DFT (r2SCAN) predicts that Rh6PtAl [C2/m, monoclinic] has an electronic density of states at the Fermi level N(EF) of 1.11 per eV per atom.
DFT (r2SCAN) predicts that Y10Al3Sb3 [P-62m] has an electronic density of states at the Fermi level N(EF) of 0.55 per eV per atom.
r2SCAN+rVV10 gives Ba6Se5 [C2/m] an electronic density of states at the Fermi level N(EF) of 0.40 per eV per atom.
DFT (r2SCAN) predicts that Sc3Rh2Ge4 [C2/m, monoclinic] has an electronic density of states at the Fermi level N(EF) of 0.56 per eV per atom.
DFT (r2SCAN) gives MgAuAl [Pnma] an electronic density of states at the Fermi level N(EF) of 0.32 per eV per atom.
r2SCAN+U predicts that Ba3TiTa2O9 [P-1] has an electronic density of states at the Fermi level N(EF) of 0.035 per eV per atom.
DFT (r2SCAN) predicts that Mn2FeB2 [P4/mbm, tetragonal] has an electronic density of states at the Fermi level N(EF) of 0.52 per eV per atom.
DFT (r2SCAN) predicts that Ni2Pd4P3 [Amm2, orthorhombic] has an electronic density of states at the Fermi level N(EF) of 0.54 per eV per atom.
DFT (r2SCAN) gives β-Au2Al an electronic density of states at the Fermi level N(EF) of 0.24 per eV per atom.
DFT (r2SCAN) predicts that Mn2Pt5Al [Pbam, orthorhombic] has an electronic density of states at the Fermi level N(EF) of 0.32 per eV per atom.
DFT (r2SCAN) predicts that La2Ag2Al3 [C2/m, monoclinic] has an electronic density of states at the Fermi level N(EF) of 0.56 per eV per atom.
DFT (r2SCAN) gives TiV3B4 [Pmm2, orthorhombic] an electronic density of states at the Fermi level N(EF) of 0.30 per eV per atom.